Calculations on Li substituting for Ag in Nb6PtAg [Pm-3] (1 in 4) with SG4 yield a substitution energy of 0.67 eV. Calculations on Bi2PbSnO6 [R3] with DFT (PBEsol) yield a conduction-band effective mass of 0.82 m₀.